{"formula": "indium monoantimonide-I", "case": "platinum interstitial", "xc": "HSE06", "remark": "a lower state may be missing; a further charge may be stable; this method missed its lab check", "sole stable charge state [e]": 0.00}
{"formula": "ordered ZnSe0.25S0.75", "sg": "P-43m", "case": "beryllium substituting for zinc, atomically ordered alloy", "xc": "DD-RSH-CAM", "sole stable charge state [e]": 0.00}